{"compound": "BCaNi₄", "space_group": "P6/mmm, No. 191", "system": "structure optimized with r2SCAN", "method": "LAK", "Sharvin conductance per unit area through the (0001) plane [×10¹⁵ S/m²]": 0.435, "Sharvin conductance per unit area through the (10-10) plane [×10¹⁵ S/m²]": 0.452, "Sharvin conductance per unit area through the (11-20) plane [×10¹⁵ S/m²]": 0.448, "Sharvin conductance per unit area through the (10-11) plane [×10¹⁵ S/m²]": 0.490}
{"compound": "gallium(III) arsenide", "system": "complex of an arsenic-on-gallium antisite and a vacancy on the gallium sublattice, most favourable atomic arrangement for each defect charge", "method": "HSE06", "(-1/-2) charge transition level above the VBM at -1.5% hydrostatic volume change [eV]": 1.256, "charge transition level ε(-1/-2) relative to the VBM at -2% biaxial strain in the (001) plane, most favorable defect orientation [eV]": 1.180, "Fermi level above E_V at which the stable charge state changes between -1 and -2, for the lowest-energy defect orientation at -1% strain under uniaxial stress along [110] [eV]": 1.174, "Fermi level above E_V at which the stable charge state changes between -1 and -2, for the lowest-energy defect orientation at +1% strain under uniaxial stress along [110] [eV]": 1.174}
{"compound": "L12 zirconium trialuminide", "method": "HSE06", "remark": "not checked against measurements", "total Fermi surface area, summed over both spins [Å⁻²]": 31.2, "v_F (Fermi-surface average) [×10⁵ m/s]": 10.1, "Fermi-level DOS per atom [states/(eV atom)]": 0.365}
{"compound": "H atom transfer from adsorbed CH₂CHCH₂ to the Si-terminated NiSi₂(111) surface, leaving CH₂CCH₂*", "method": "r²SCAN+rVV10//rev-vdW-DF2", "remark": "the same calculation in rev-vdW-DF2 missed its lab check", "E_a from the adsorbed reactant [eV]": 1.21}
{"compound": "gas-phase dissociation Al(EtCp)Me2 → Al(EtCp)Me + CH3", "method": "PBE0-D3(BJ)//ωB97X-D3(BJ)", "remark": "not checked against measurements", "bond strength (BDE, 0 K) [eV]": 3.16}
{"compound": "Cu_3 on hydroxylated α-Al₂O₃(0001) (15.3 bridging OH nm⁻²)", "system": "most stable structure located, not reacted with the substrate", "method": "rev-vdW-DF2", "remark": "the same calculation in r2SCAN+rVV10 missed its lab check; may include a change of the surface itself", "single-atom removal energy, referenced to an isolated adatom on the surface [eV]": 0.90}
{"compound": "layer-doped Pca21 HfO₂ (Al cation fraction 12.5%, adjacent cation planes parallel to the ab plane filled in succession, charge compensated by vacancies on 3.12% of the O sublattice)", "system": "fully relaxed Hf₂₈Al₄O₆₂ supercell", "method": "r²SCAN+rVV10", "mean q_B(Al) [e]": 2.58, "mean q_B(Hf) [e]": 2.73, "mean q_B(O) [e]": -1.40}
{"compound": "TiN(001)/a-HfO₂/TiN(001) stack with 5.2 extra O atoms per nm²", "system": "O atom (bonded to 3 Hf at 1.99 to 2.15 Å; 4.1 Å into the amorphous HfO2 from the electrode's outer plane) in a stack", "method": "r2SCAN", "remark": "one small model of the interface; the stack has a lower, rebuilt form", "ground-state Bader charge of O [e]": -1.29, "electron gain Δn at the core-hole site (bands within ~1 eV of E_F)": 0.00}